Task: estimate the LDA result for MoRu3Si2 in P4/mmm, tetragonal.
Answer: ΔE_f -0.5 eV per atom

Q: What does MACE-MPA-0 (machine-learned potential) give for LaLuS3 in Cmcm, orthorhombic (remark: without LO-TO splitting)?
A: The highest optical phonon frequency at Γ is 342 cm⁻¹.

Task: estimate the PBEsol result for CaCu2Se2 in P-3m1, trigonal (remark: doubtful).
Answer: static relative permittivity 15

Q: What does PBEsol give for PdCo8 in I4/mmm (+3% biaxial strain in the (001) plane)?
A: The near-Fermi-level density of states (DOS, window half-width ≈ 0.2 eV) is 1.098 states/eV per atom, the near-E_F spin polarization is -72.07 %, the largest local spin magnetic moment μ_spin is 1.749 Bohr magnetons, the strain energy is 15.36 meV atom⁻¹ and the mean in-plane stress σ_∥ (positive = tensile) is 6.626 GPa.

Task: estimate the DD-RSH-CAM result for chalcopyrite ZnSiAs2 (P = 1.5 GPa).
Answer: calculated minimum direct band gap 1.751 eV
Experimentally, ZnSiAs2 (chalcopyrite, I-42d) at ambient pressure has a smallest direct gap of 2.13 eV (298 K).

Q: What does PBEsol give for InGa4BP6 in P3m1, trigonal?
A: The polycrystalline shear modulus in the Voigt-Reuss-Hill approximation is 49.28 GPa, the polycrystalline Young's modulus (Hill) is 124.3 GPa, the single-crystal elastic constant C11 is 150.6 GPa, the single-crystal elastic constant C12 is 53.99 GPa and the single-crystal elastic constant C13 is 44.68 GPa.

Task: estimate the r2SCAN+D3(BJ) result for BaTiF6 in R-3m, rhombohedral.
Answer: calculated band gap E_g 5.1 eV

Task: estimate the PBEsol+D3(BJ) result for Ba2Sr2P2O in I4/mmm, tetragonal (remark: without LO-TO splitting).
Answer: highest optical phonon frequency at Γ 372 cm⁻¹